Computed values

DFT-r2SCAN run on C in Fd-3m, interstitial C next to interstitial H, net spin 0 μB at charge +1 and 1 μB at charge 0 (remark: such values missed their lab check) finished: E(q = +1, R_eq of q = 0) − E(q = +1, R_eq of q = +1) = 0.11 eV, dimensionless Huang–Rhys coupling constant S for the defect relaxing in charge state +1 from its charge 0 geometry = 1.2, effective harmonic phonon energy of the q = +1 potential energy curve in the +1/0 configuration coordinate diagram = 89 meV, E(q = 0, R_eq of q = +1) − E(q = 0, R_eq of q = 0) = 0.11 eV, dimensionless Huang–Rhys coupling constant S for the defect relaxing in charge state 0 from its charge +1 geometry = 1.2, effective harmonic phonon energy of the q = 0 potential energy curve in the +1/0 configuration coordinate diagram = 91 meV
r²SCAN with HSE06 band edges run on cubic La2O3 in Ia-3, Hf on La's site, on the 8a site with 6 O neighbours at a mean 2.45 Å, in the growth that favours it most, with chemical potentials relative to the elements of -0.01 eV for Hf and -0.21 eV for La (remark: a lower state may be missing; not converged with the cell's size; not checked against measurements) finished: defect formation energy at the valence band maximum (q = -1) = 6.63 eV
DFT-r2SCAN run on amorphous In-Ga-Zn-O (In:Ga:Zn = 5:1:6), In atom (neighbours O at 2.06, 2.06, 2.07 and 2.07 Å; nearest metal Zn at 3.03 Å; 2.27 Å from the defect) at an O vacancy (charge +1; the missing O was bonded to 2 In and 2 Zn; nearest metals Zn at 2.1 Å, In at 2.1 Å, Zn at 2.2 Å, In at 2.3 Å and Ga at 3.7 Å) (remark: not checked against measurements; a learned potential made the glass; the structure isn't a minimum in HSE06; it may ionize in a larger cell; this method's Ga and In couplings were 30 to 70% too small in two measured radicals; the isotropic part lacks core polarization; this form is never the stable one in HSE06) finished: Fermi contact term for ¹¹⁵In = 311 MHz, ¹¹⁵In A-tensor principal value (smallest by absolute value) = 302 MHz, ¹¹⁵In hyperfine interaction along the principal axis of second-strongest coupling = 304 MHz, largest-magnitude principal value of the ¹¹⁵In hyperfine tensor = 328 MHz
ωB97X-D3(BJ) run on reaction of GeH3I with HI to form GeH2I2 and H2 in the gas phase finished: length of the reacting Ge–H bond in the first reactant = 1.53 angstrom, MBO of the reacting Ge–H bond in reactant 1 = 0.95, Ge Hirshfeld charge (first reactant) = 0.27 e, H–I bond length (reacting bond, second reactant) = 1.61 angstrom, Mayer bond order (MBO) of the reactive H–I bond in the second reactant = 0.99
HSE06 ΔSCF on r²SCAN+rVV10 geometries run on dehydrated amorphous SiO2 with strained, exposed Si sites and 1.4 free OH/nm², C atom (bonded to 2 H, O and C; one of 3 alike) of intact adsorbed (3-aminopropyl)triethoxysilane, surface concentration Γ = 0.69 nm⁻² (remark: not checked against measurements; one small patch, and a learned potential made the glass; the surface is metastable, as it has a lower form) finished: core-level C 1s binding-energy shift (relative to C bonded to 2 H, O and C in gaseous APTES) = 0.77 eV
DFT-r2SCAN run on Ga2O3 (amorphous), O atom (bonded to 3 Ga; 2.74 Å from the defect) at interstitial H (charge -1; as H on metal; nearest metals Ga at 1.7 Å, Ga at 1.9 Å, Ga at 2.8 Å, Ga at 3.2 Å and Ga at 3.3 Å) (remark: such values missed their lab check; a learned potential made the glass; usually not the lowest form at this charge) finished: ¹⁷O C_Q = 6.59 MHz, η (EFG) = 0.10
HSE06 ΔSCF on r²SCAN+rVV10 geometries run on clean monoclinic HfO2(001) slab, surface Hf atom (bonded to 6 O, and to F of the adsorbate; 1.2 Å below the adsorbate-free surface's top heavy atom) beside reacted MoF6 (split into F4Mo (on Hf and O) and 2 × F (on Hf)), surface concentration Γ = 0.95 nm⁻² (remark: its lab check passed, but had no case like this; the surface is metastable, as it has a lower form; other products may be lower; less sure for a transition metal in a compound) finished: Hf 4f7/2 chemical shift referenced to the substrate's own Hf 4f7/2 line = 0.44 eV
rev-vdW-DF2 run on Cu(P(CH3)3)(acac) adsorbed on Al-terminated θ-CuAl2(001) precovered with 1.6 acac per nm², 1.83 nm² cell, acac: acetylacetonate (remark: the surface itself rearranges; an adsorbed state may be short-lived; it may split as it lands) finished: d_min(Cu–Al), adsorbate Cu to surface Al = 2.40 angstrom, d_min(O–Al), adsorbate O to surface Al = 1.85 angstrom, d_min(C–Al), adsorbate C to surface Al = 2.08 angstrom, length of the longest C-C bond within the adsorbed species = 1.52 angstrom, r(Cu–O) within the adsorbate = 2.19 angstrom, longest C-O bond length in the adsorbate = 1.52 angstrom
LAK on r²SCAN geometries run on amorphous oxide of Ga and Zn in the atomic ratio 5:1, O atom (bonded to 3 Ga and 1 Zn; 2.39 Å from the defect) at an O vacancy holding one H (charge +1; as H on metal; the missing O was bonded to 3 Ga; nearest metals Ga at 1.7 Å, Ga at 2.7 Å, Ga at 2.8 Å, Ga at 3.1 Å and Ga at 3.4 Å) (remark: such values missed their lab check; a learned potential made the glass) finished: ¹⁷O C_Q = 4.38 MHz
r²SCAN+rVV10 run on Mn_2/CH3–Si(111) (one CH3 on each top-layer Si atom), most favorable adsorption geometry found, cluster unreacted with the surface (remark: this method missed its lab check; may include a change of the surface itself; an atom lies within the surface; rests on an intact structure that is metastable against reacting with the surface) finished: average binding energy per atom of the supported cluster, free-atom reference (positive = bound) = 1.15 eV
TASK on r²SCAN geometries run on P63mc GaN containing 1.2×10²¹ cm⁻³ of Mn_Ga substitutional defects (2.78% of Ga sites), neutral dopants in a periodic supercell, lattice constants fixed at the undoped r2SCAN values, 3m site symmetry, without SOC (remark: not checked against measurements) finished: zone-folding-corrected conduction-band group velocity relative to the undoped band's, at the Fermi level that one electron per dopant would give = 0.91, conduction-band unfolding weight at the nominal Fermi energy for one electron per impurity = 85 %, relative Mn weight in conduction-band states at the one-electron-per-dopant filling level = 9.7 %, fraction of the conduction band on the replaced host atom prior to doping, at the filling level for one electron per dopant = 1.0 %
ωB97M-V with measured sublimation enthalpies run on the reaction Ru(dmbd)(CO)3(g) + 2 CH3CH2OH(g) → Ru(s) + 2 CH3CHO(g) + 2 CH3CCH(g) + 3 HCHO(g), dmbd: 2,3-dimethylbutadiene (remark: this method missed its lab check) finished: change in enthalpy on reaction, ΔH, at 298 K = 6.26 eV